Simulation summary

L12 Rh3Zr (Pm-3m) / v2-sregTM / density of states within about 0.4 eV of the Fermi level: 0.888 states/eV per atom
ordered PtSSe0.6Te0.4 (P3m1), neutral sulfur-on-platinum antisite defect (SPt) (site 3 of 5), simulation box of 45 atoms / rVV10 / density of states within about 0.4 eV of the Fermi level: 0.313 states/eV per atom
HfSc2MgN4 (P2/m), neutral hafnium vacancy (VHf), simulation box of 32 atoms / PBEsol / density of states within about 0.4 eV of the Fermi level: 0.406 states/eV per atom
ZrSi2 (C2/c), Li substituting for Si (next to 4 Si and 4 Zr), 1 in 20 / PBEsol / density of states within about 0.4 eV of the Fermi level: 0.237 states/eV per atom
RhTi3 (Cmcm), niobium dopant on a titanium site (NbTi) (site 1 of 2), 1 out of 24 / PBEsol / density of states within about 0.4 eV of the Fermi level: 1.026 states/eV per atom
NiTi2 (Fd-3m), silver dopant on a titanium site (AgTi) (6-fold site), 1 out of 16 / PBEsol / density of states within about 0.4 eV of the Fermi level: 1.433 states/eV per atom
AlFeMn2 (F-43m) / r2SCAN+rVV10 / density of states within about 0.4 eV of the Fermi level: 0.925 states/eV per atom / spin polarisation near the Fermi level: -53.83 %
Zr2Sn2FeCo (P4212) / PBEsol / density of states within about 0.4 eV of the Fermi level: 0.706 states/eV per atom / spin polarisation near the Fermi level: -27.92 % / largest spin moment on one atom: 1.233 μB
GaTa3C (Cmcm) / r2SCAN / density of states within about 0.4 eV of the Fermi level: 0.351 states/eV per atom
ZnMg4Sr (Pmma) / HSE03 / density of states within about 0.4 eV of the Fermi level: 0.427 states/eV per atom
D03 AlFe3 / r2SCAN+rVV10 / density of states within about 0.4 eV of the Fermi level: 0.758 states/eV per atom / spin polarisation near the Fermi level: -54.77 % / largest spin moment on one atom: 2.627 μB; vs measured: ordered moment 1.46 μB (D03, for Fe, Fe1 site)
TaMo3Se8 (Pm), Bi substituting for Mo (site 3 of 3), 1 in 6 / BEEF-vdW / density of states within about 0.4 eV of the Fermi level: 0.402 states/eV per atom
ZnAu7Sr2 (P-4m2), neutral strontium vacancy (VSr), simulation box of 30 atoms / PBEsol / density of states within about 0.4 eV of the Fermi level: 0.354 states/eV per atom
TaB2 (P-3m1), Y substituting for Ta, 1 in 18 / SCAN+rVV10 / density of states within about 0.4 eV of the Fermi level: 0.296 states/eV per atom
cubic perovskite MoBaO3, sodium dopant on a barium site (NaBa), 7.14% Na doping / rev-vdW-DF2 / density of states within about 0.4 eV of the Fermi level: 0.395 states/eV per atom
1T-TiSe2 (P-3m1), germanium dopant on a titanium site (GeTi), 1 out of 9 / r2SCAN / density of states within about 0.4 eV of the Fermi level: 0.264 states/eV per atom
Bi9La2Ca (P4/mmm), neutral bismuth vacancy (VBi) (site 1 of 4), simulation box of 24 atoms / PBEsol / density of states within about 0.4 eV of the Fermi level: 0.577 states/eV per atom
Ni9Si2Sb (P4/mmm), neutral antimony vacancy (VSb), simulation box of 48 atoms / OFR2 / density of states within about 0.4 eV of the Fermi level: 0.788 states/eV per atom
AlGa2NAs2 (Cm), neutral aluminum vacancy (VAl), simulation box of 36 atoms / HSE06 / density of states within about 0.4 eV of the Fermi level: 0.164 states/eV per atom
FeLu2S4 (Fd-3m), bromine dopant on a sulfur site (BrS), 1 out of 16 / r2SCAN (remark: doubtful: the run may have ended in a false, metastable or unconverged electronic or spin state) / density of states within about 0.4 eV of the Fermi level: 0.264 states/eV per atom / spin polarisation near the Fermi level: -96.40 % / largest spin moment on one atom: 3.397 μB
purple plague (AuAl2) (Fm-3m), Na substituting for Al, 6.25% Na / PBEsol / density of states within about 0.4 eV of the Fermi level: 0.326 states/eV per atom
Pd5Au2Cu (Pbam), neutral Pd vacancy (site 1 of 3), 32-atom cell / r2SCAN / density of states within about 0.4 eV of the Fermi level: 1.021 states/eV per atom
Ni2ScSb (Fm-3m) / revTPSS / density of states within about 0.4 eV of the Fermi level: 0.466 states/eV per atom
TiSc3N4 (Cmmm), neutral titanium-on-scandium antisite defect (TiSc) (site 1 of 2), simulation box of 32 atoms / r2SCAN / density of states within about 0.4 eV of the Fermi level: 0.216 states/eV per atom